DFT results

| Compound | Space group | Case | Method | Half the trace of the surface stress tensor (tensile positive) [N/m] |
|---|---|---|---|---|
| brannerite-type CuV2O6 | C2/m, monoclinic | (110)-oriented surface, terminated by O over O and V | r²SCAN | 1.4 |
| Ca2CuO3 | Immm, orthorhombic | (001)-oriented surface, terminated by O over Ca | r²SCAN | 2.3 |
| RhAuIn4 | P4/mmm, tetragonal | (101)-oriented surface, terminated by In over In and RhAu | r²SCAN | 0.7 |
| HfGa2-type TiAl2 | - | (116)-oriented surface, terminated by TiAl2 over TiAl2 | r²SCAN | 2.1 |
| Ag3Sn | Fm-3m | (100) surface, ending in half a plane of Ag over AgSn | r²SCAN | 1.0 |
| C15 YIr2 | Fd-3m | (111) surface, ending in half a plane of Ir over Y | r²SCAN | 3.3 |
| Sc4AsSe4 | I4/m, tetragonal | (110)-oriented surface, terminated by Se over Sc and Se | r²SCAN | 1.5 |
| BaMnO(BO3) | Pnma | (001) surface, ending in O over B, 2 O, Ba and O | r²SCAN+U | 1.0 |
| MnB4 | Pnnm, orthorhombic | (100)-oriented surface, terminated by a half-occupied layer of Mn over B | r²SCAN | 2.3 |
| NaReO4 | I41/a, tetragonal | (101)-oriented surface, terminated by Na over O | r²SCAN | 0.0 |
| Sc5AsTe5 | C2/m | (010) surface, ending in Sc5AsTe5 over Sc5AsTe5 | r²SCAN+rVV10 | 1.2 |
| La6As5Se | C2/m | (10-1) surface, ending in La6As5Se over La6As5Se | r²SCAN+rVV10 | 1.1 |